Calculated properties

1. ditungsten nitride (P63/mmc), +4.5% (10-10) biaxial strain: DFT (PBEsol) calculated E_gap 0.00 eV
2. AlSb (F-43m), +1.5% shear strain between [110] and [001]: DSH calculated E_gap 1.79 eV; vs experiment: unstrained AlSb (zincblende, F-43m): band gap = 1.62 eV